Calculated properties

| compound | symmetry | system | method | result |
|---|---|---|---|---|
| Gd$_2$PI$_2$ | P-3m1 | - | r2SCAN+rVV10 | largest atomic moment 7.04 μB; magnetisation 0.00 T; size of the spin polarisation at Fermi level 0.0 %; lead of parallel spins over the best other order -4 meV per magnetic atom |
| Lu(OH)Br$_2$ | P-1 | start: r²SCAN | GW (G0W0 from r2SCAN) | calculated band gap 7.23 eV |
| Ni$_5$ZnGaGe | Pmm2 | - | r2SCAN | magnetic moment 0.00 μB per atom |
| AuI$_2$ | C2/m | - | r2SCAN+D4 | formation energy 0.01 eV per atom |
| CsPb$_3$ | Fm-3m | - | r2SCAN | calculated least direct gap 0.87 eV |
| CsLaHf$_2$S$_6$ | P-31m | - | r2SCAN | density 4.12 g/cm³; energy above competing phases 29 meV/atom; cohesive energy 5.46 eV/atom |
| Cs$_3$TlMo$_2$O$_8$ | P-3m1 | - | DD-r2SCANH with spin-orbit coupling | calculated band gap 7.09 eV |
| Sn5O6 | P21/c | - | r2SCAN+rVV10 | formation energy -1.56 eV per atom |
| Ta$_3$Os | I4/mmm | - | PBE | volume 17.0 Å³ per atom |
| ordered K$_{0.5}$Na$_{0.5}$BS$_2$ | C2 | - | HSE06 | calculated least direct gap 3.95 eV |
| NiFeO(AsO$_4$) | P4$_1$22 | - | r2SCAN+U | largest altermagnetic splitting 0.44 eV; mean altermagnetic splitting 0.095 eV; lead of the best altermagnetic order over the best other 7.4 meV per magnetic atom |
| AgRuF$_7$ | Imma | - | r2SCAN+rVV10 | formation energy -1.75 eV per atom |